Computed values

| crystal | functional | remark | result |
|---|---|---|---|
| Heusler Co₂MnGe(110) on top of cubic GaAs(110) | r2SCAN+rVV10 | this method failed a lab check: work of separation | interface separation energy 2.13 J/m^2 |
| monolayer PtS2 on NbSe2 | r2SCAN+rVV10 with HSE06 band edges | this method failed a lab check: a barrier's change between two contacts, against spectra | electron injection barrier 1.39 eV; hole injection barrier 1.26 eV |